Computed values

crystal & case & theory & remark & apparent activation energy relative to the gas-phase reactant [eV] \\
\hline
the reaction HCOOH* → HCOO* + H* on Rh(211) precovered with 5.6 Cl per nm² & 1.07 nm² cell & rev-vdW-DF2 & this method missed its lab check on clean surfaces' barriers; any barrier to entering the layer is left out & -0.01 \\
the reaction HCOOH* → HCOO* + H* on Mo(321) precovered with 1.2 PhEt per nm² & 1.67 nm² cell, PhEt: ethylbenzene & r2SCAN+rVV10//rev-vdW-DF2 & the same calculation in rev-vdW-DF2 missed its lab check on clean surfaces' barriers; any barrier to entering the layer is left out & -1.57 \\
the reaction (CH3)2NNH2* → CH3N(CH2)NH2* + H* on Ru(0001) precovered with 9.8 CO per nm² & 1.02 nm² cell & RPBE//rev-vdW-DF2 & the layer rearranges into a higher form than its reference, and a lower one may exist; any barrier to entering the layer is left out & 1.64 \\
the reaction Al(CH3)2(Cp)* → Al(CH3)2* + (Cp)* on Al/Ru-terminated RuAl(110) & - & optB88-vdW//rev-vdW-DF2 & the same calculation in rev-vdW-DF2 missed its lab check; further bonds break past the saddle & -2.39 \\
surface reaction NbI5* → NbI4* + I* on silicon-terminated NbSi2(10-12) precovered with 6.5 CH3/nm² & periodic surface cell of 1.53 square nanometres & optB88-vdW//rev-vdW-DF2 & the same calculation in rev-vdW-DF2 missed its lab check on clean surfaces' barriers; the barrier may be far too high, as the path may not begin at the reactant's lowest pose; the surface itself rearranges; the layer rearranges into a higher form than its reference, and a lower one may exist; may include a further rebuilding of the surface & 0.90 \\
breakdown of IrCl(CO)3* into IrCl(CO)2* and CO* on an Ir(111) surface carrying a preadsorbed Al layer of 11.6 atoms per nm² & periodic surface cell of 1.03 square nanometres & rev-vdW-DF2 & this method missed its lab check on clean surfaces' barriers; the search may have missed a lower arrangement of the layer; the path may rise further; only an estimate, as no saddle converged; further bonds break past the saddle & 0.08 \\
the reaction Ni(CH2CHCH2)(Cp)* → Ni(CH2CHCH2)* + (Cp)* on Ni/Si-terminated NiSi(111) precovered with 2.6 N(CH3)2 per nm² & 1.16 nm² cell & r2SCAN+rVV10//rev-vdW-DF2 & the same calculation in rev-vdW-DF2 missed its lab check on clean surfaces' barriers; the barrier may be too high, as the path starts above the reactants' lowest state; the layer rearranges into a higher form than its reference, and a lower one may exist; any barrier to entering the layer is left out & -0.56 \\
the reaction SiH2I2* → SiH2I* + I* on Si-terminated C54-TiSi2(111) precovered with 10.3 CH3 per nm² & 1.36 nm² cell & r2SCAN+rVV10//rev-vdW-DF2 & the same calculation in rev-vdW-DF2 missed its lab check on clean surfaces' barriers; the layer has a lower arrangement that the search missed; the surface itself rearranges; counts from the reactant's rearranged layer; may include a further rebuilding of the surface; the barrier may be too low, as DFT didn't follow the whole path & 1.29 \\